First-principles data

Formula; Space group; System; Theory; Remark; Result
the reaction SiBr2CH3* → SiBrCH3* + Br* on Mo/Si-terminated tetragonal MoSi2(110); -; -; optB88-vdW//rev-vdW-DF2; not checked against measurements; surface reaction energy ΔE, each adsorbate in its own cell 0.11 eV
amorphous Ga-Zn oxide (Ga:Zn = 1:2); -; O atom (bonded to 4 Zn at 1.94 to 2.10 Å), defect-free, quenched sample 3; DFT (r2SCAN); "such values missed their lab check; a learned potential made the glass"; "¹⁷O C_Q -2.02 MHz; η (EFG) 0.52"
dissociation of adsorbed NH₃ into adsorbed NH₂ and H on I-precovered Mo(110) (6.2 I atoms per nm²); -; cell cross-section 1.12 nm^2; RPBE//rev-vdW-DF2; -; "forward activation barrier from the adsorbed reactant 1.12 eV; reverse activation energy relative to the separately adsorbed products 1.53 eV; ΔE_TS relative to the clean surface (gas-phase reference for both) 0.67 eV"
alpha-Al₂O₃; R3̄c, rhombohedral; substitutional Na impurity at the Al site, charge +1, spin 3/2, about C3 symmetry, nucleus: Na with 6 O at 2.12 to 2.23 Å, part of the defect, 2.12 Å from the atom with the most spin; DD-PBE0 on HSE06 geometries; the ground state is unsure; "e²qQ/h for ²³Na 1.10 MHz; spin density integrated over the atom's Voronoi cell 0.043 electrons"
Fd-3m Si_(1−x)Mn_x with x = 1.56% (7.7×10²⁰ substitutional Mn atoms per cm³); -; periodic impurity array (q = 0), undoped r2SCAN latt. params., site sym. -43m, w/o SOC; LAK on r²SCAN geometries; "not checked against measurements; the valence band edge is ill-defined"; "theoretical second-lowest majority-spin impurity band in the forbidden gap, mean energy relative to the valence band edge 0.59 eV; theoretical onset of the second-lowest majority-spin impurity band in the band gap above the VBM 0.46 eV; theoretical E_top of the second-lowest majority-spin gap impurity band, referenced to E_V 0.81 eV; occupancy of the second-lowest majority-spin band of impurity states in the forbidden gap 6 %; share on Mn of the second-lowest majority-spin impurity band in the gap 29 %; contribution of the neighbors of Mn to the second-lowest majority-spin impurity band in the gap 28 %"
formation of NH₂* and H* from NH₃* on the Rh(211) slab with EtCp preadsorbed at a surface density of 1.7 nm⁻²; -; cell cross-section 1.78 nm^2; RPBE//rev-vdW-DF2; the clean surface's cell may differ in width; ΔE_TS relative to the clean surface (gas-phase reference for both) 0.43 eV
a single Ga adatom on bare anatase TiO2(101); -; -; rev-vdW-DF2; the same calculation in r2SCAN+rVV10 missed its lab check on barriers; E_a for hopping along the fast-diffusion direction 0.274 eV
reaction Al(CH3)(Cp)* → Al(Cp)* + CH3* on Al/Ir-terminated IrAl(110); -; -; harmonic transition-state theory on r²SCAN+rVV10//rev-vdW-DF2; "the same calculation in rev-vdW-DF2 missed its lab check on barriers; an adsorbate's ring lies on the surface, and has nearly left its metal"; "log10 of the rate constant of the forward reaction in s⁻¹ at 200 °C -5.4; log10 of the rate constant of the forward reaction in s⁻¹ at 300 °C -2.3; log10 of the rate constant of the forward reaction in s⁻¹ at 400 °C 0.0"
α-cristobalite SiO₂(101) with 4.9 Q³ silanols/nm²; -; "C atom (in a molecule with no bond to the surface; bonded to 2 H, N and C; one of 2 alike) of intact adsorbed tetramethylethylenediamine, surface coverage 0.61 nm⁻²"; r²SCAN+rVV10; -; "shortest C–H bond length 1.09 Å; longest C-H bond distance 1.10 Å; C–N bond length 1.47 Å; interatomic distance between bonded C atoms 1.53 Å; z − z(top heavy atom of the adsorbate-free surface) 2.4 Å"
polar o-phase Hf₀.₅Zr₀.₅O₂ (Pca2_1) doped with La on 6.25% of cation sites, with 1.56% of the O sites vacant for charge compensation and a further 3.12% vacant uncompensated; -; cell relaxed to zero stress, single Hf₁₅Zr₁₅La₂O₆₁ SQS, all units switched together via the tetragonal structure; r²SCAN+rVV10; the tetragonal structure is distorted; "V_TS per cation 34.17 Å^3; theoretical bandgap energy (at the transition state) 1.01 eV"
HfO2; Pca21; Al on Hf's site next to Ta on Hf's site, charge +1, spin 1/2, about C1 symmetry, nucleus: Hf with 7 O at 2.04 to 2.26 Å, 3.68 Å from the atom with the most spin; hybrid DFT (HSE06); the electron may be partly the host's own; "spin density integrated over the atom's Voronoi cell -0.001 electrons; integrated d spin density inside the atomic PAW sphere -0.001 electrons"
intermediate in the aqueous cleavage of the Si-N bond of Si(OPO(OH)2)(OH)2-NHSiH3 (a cluster model of nitride in phosphoric acid) by water (helped by NH3); -; "3 further explicit waters, etchant at 1 mol/L, associative path; at this point: adduct"; B3LYP-D4/C-PCM; -; Si–N distance to the leaving group 2.039 Å
bare GaAs(110) surface; -; "Cl atom (bonded to Zr; one of 2 alike) of intact adsorbed ZrCl4, surface coverage 0.74 nm⁻²"; PBEsol ΔSCF on r²SCAN+rVV10 geometries; its lab check passed, but had no case like this; Cl 2p3/2 binding energy (referenced to the vacuum level of the adsorbate-free surface, calibrated to one measured line) 203.70 eV
ZrCl₄ on Si(100)-(2×1) with each dimer atom capped by a single Br; -; molecular adsorption, coverage 0.85 nm⁻²; r²SCAN+rVV10; not checked against measurements; E_ads (negative for stable adsorption) -0.37 eV
Al7 Ga1 N8; Cm, monoclinic; substitutional Nb impurity at the Al site, atomically ordered alloy, substitution at the 4b Wyckoff site, 4 neighbouring N atoms, average site–N distance 1.89 Å; hybrid DFT (HSE06); "less sure for a partly filled d or f shell; a charge may not be stable; the host's gap may be too narrow"; "E(0/-) - E_VBM 5.12 eV; E_CBM - E(0/-) 0.10 eV"
Ga₂O₃(010) (β phase, clean surface); -; "band of the skeletal bend at N bonded to two C and two Ga (mixed with the Ga-N stretch of N bonded to two C and two Ga; skeletal bend at Ga bonded to N and three O; one mode per cell) at the reacting site after the step SiMe3(NMe2) → SiMe3* + NMe2*, supercell cross-section 1.4 nm²"; rev-vdW-DF2; "such values missed their lab check in r2SCAN+rVV10; the product may have lower forms"; harmonic vibrational frequency 506 cm⁻¹
a-In-Zn-O (cation ratio In:Zn = 1:5); -; "O atom (bonded to 4 Zn; 3.90 Å from the defect) at an O vacancy (charge 0; the missing O was bonded to 1 In and 3 Zn; nearest metals Zn at 1.6 Å, Zn at 2.1 Å, Zn at 2.3 Å, In at 2.6 Å and Zn at 3.3 Å)"; DFT (r2SCAN); "not checked against measurements; a learned potential made the glass; with the core hole its sign may differ"; "initial-state contribution to the O 1s binding energy shift from the average over O atoms in the defect-free film 0.46 eV; initial-state O 1s core-level binding energy shift relative to the same atom in the defect-free structure 0.10 eV"
reaction Ru(C6H6)(chd)(g) + 8 O3(g) → Ru(s) + 12 CO2(g) + 7 H2(g); -; chd: 1,3-cyclohexadiene; ωB97M-V with measured sublimation enthalpies; this method missed its lab check; Δ_rH(298 K) -65.88 eV
a-Ga-Zn-O (cation ratio Ga:Zn = 1:5); -; "O atom (bonded to 1 Ga and 3 Zn; to 1 Ga and 2 Zn without the defect; 2.94 Å from the defect) at an O vacancy holding two H (charge 0; as two H on metals; the missing O was bonded to 1 Ga and 3 Zn; nearest metals Ga at 1.8 Å, Zn at 2.0 Å, Zn at 2.7 Å, Zn at 2.8 Å and Zn at 3.1 Å)"; LAK on r²SCAN geometries; "such values missed their lab check; a learned potential made the glass; the sign means little, as η is near 1"; ¹⁷O C_Q 2.17 MHz
yttrium-doped HfO₂ in the polar Pca2_1 phase, Y on 12.5% of cation sites with compensating V_O on 3.12% of O sites; -; (001) thin film under +2% biaxial strain, one quasirandom Hf₂₈Y₄O₆₂ supercell; DFT (LDA); not checked against measurements; "average low-frequency dielectric constant at constant strain 23.3; κ along the surface normal of the film (static, fixed strain) 24.3; average high-frequency dielectric constant ε_∞ 4.98; ε_aa(0) at fixed strain, a being the long axis 20.3; static dielectric constant along b at fixed strain 25.2; polar-axis (c) static dielectric constant, strain-clamped 24.3"
first saddle point for oxidation of the Si-Ge bond of Si(GeH₃)(OH)F-GeH₃, a cluster model of SiGe, by the HO₂⁻ anion in water; -; "3 further explicit waters, etchant at 1 mol/L, multistep oxidation; at this point: Si-O forms and 2 H transfers"; ωB97M-V/SMD//B3LYP-D4; -; "WBI(Si–Ge_leaving) 0.91; IAO atomic charge at the Si centre 1.19 e; IAO charge q(Ge) of the leaving atom 0.15 e; Wiberg index of the developing Si···O bond 0.30"
amorphous phase of In-Ga-Zn-O with 3:1:1 cation stoichiometry; -; "Ga atom (bonded to 5 O; 3.69 Å from the defect) at an O vacancy holding two H (charge 0; as two H on metals; the missing O was bonded to 4 In; nearest metals In at 2.1 Å, In at 2.2 Å, In at 2.4 Å, In at 2.6 Å and In at 3.8 Å)"; LAK on r²SCAN geometries; "such values missed their lab check; a learned potential made the glass; the structure isn't a minimum in HSE06"; ⁷¹Ga quadrupolar coupling constant C_Q 11.1 MHz
reactant complex (RC) of the protolysis RhF₅I(g) + HI(g) → RhF₄I₂(g) + HF(g); -; in the doublet electronic state; ωB97X-D3(BJ); spin-contaminated; "fluorine–iodine interatomic distance (shorter additional reactant–reactant bond) 2.35 Å; MBO(F–I) for the shorter additional inter-reactant bond 0.37; F–I bond length for the longer additional bond between the two reactants 2.61 Å; MBO(F–I) for the longer additional inter-reactant bond 0.12; Hirshfeld fragment charge (first reactant) -0.48 e; net spin population (α − β) on the first reactant moiety 0.29"
monoclinic ZrO₂; -; substitutional vanadium impurity at the Zr site, charge +2, spin 1/2, about C1 symmetry, nucleus: O with 4 Zr at 2.15 to 2.30 Å, 2.54 Å from the atom with the most spin; DD-PBE0 on HSE06 geometries; a lower, rearranged state exists; "isotropic ¹⁷O HFCC -4.54 MHz; axial component of the ¹⁷O hyperfine tensor, (A∥ − A_iso)/2 -3.79 MHz; electric quadrupole interaction constant eQV_zz/h of O-17 -0.74 MHz; spin density integrated over the atom's Voronoi cell 0.019 electrons"